r²SCAN gives a KNaPrNbO₅(100) slab (No. 129) (terminated by 2 O, with KNaPrNbO beneath) an outward shift δz of outer O atoms with respect to mid-slab of -0.09 Å.

r²SCAN predicts that the (10-10) surface of CaGaGe (P63/mmc) (ending in 0.5 Ca (out of 2 Ca) over Ga (out of GaGe), Ge (out of GaGe), 1.5 Ca (out of 2 Ca) and GaGe) has an outward shift δz of outer Ca atoms with respect to mid-slab of -0.13 Å.

r2SCAN+U gives a CaFe₂(P₂O₇)₂(112) slab (No. 2) (O-terminated, with O and O beneath) an outward shift δz of outer O atoms with respect to mid-slab of 0.46 Å.

r²SCAN gives a La₃Ni₄Si₄(100) slab (No. 71) (La₃Ni₄Si₄-terminated, with La₃Ni₄Si₄ beneath) an outward shift δz of outer La atoms with respect to mid-slab of -0.02 Å.

r²SCAN gives the (10-11) surface of Y5Ge3 (P63/mcm) (ending in half a plane of Y over Ge, Y, YGe, Y, Ge and 2 Y) an outward shift δz of outer Y atoms with respect to mid-slab of -0.34 Å.

r²SCAN gives a Mn₂RuSn(001) slab (No. 119) (terminated by half a layer of MnSn, with MnRu beneath) an outward shift δz of outer Sn atoms with respect to mid-slab of 0.00 Å and an outward shift δz of outer Mn atoms with respect to mid-slab of -0.36 Å.

r²SCAN gives a TaFeCoGa(100) slab (No. 216) (terminated by half a layer of FeCo, with TaGa beneath) an outward shift δz of outer Co atoms with respect to mid-slab of -0.15 Å and an outward shift δz of outer Fe atoms with respect to mid-slab of 0.01 Å.

r²SCAN predicts that the (10-11) surface of HfNbGaC (P-3m1) (ending in half a plane of C over Ga) has an outward shift δz of outer C atoms with respect to mid-slab of -0.19 Å.

r²SCAN gives the (110) surface of NiGaCr4S8 (F-43m) (ending in S (out of CrS2) over CrS (out of CrS2), NiGaCr2S4 and CrS2) an outward shift δz of outer S atoms with respect to mid-slab of 0.00 Å.

r2SCAN+rVV10 predicts that the (101) surface of NbS3-HP (P21/m) (ending in S over half a plane of S and NbS) has an outward shift δz of outer S atoms with respect to mid-slab of -0.07 Å.

r²SCAN gives the (110) surface of Sc3MgO (Pm-3m) (ending in half a plane of Sc over ScMgO) an outward shift δz of outer Sc atoms with respect to mid-slab of -0.04 Å.

r2SCAN+rVV10 gives the (011) surface of SrLaAgTe3 (Cmcm) (ending in Ag over Te) an outward shift δz of outer Ag atoms with respect to mid-slab of -0.30 Å.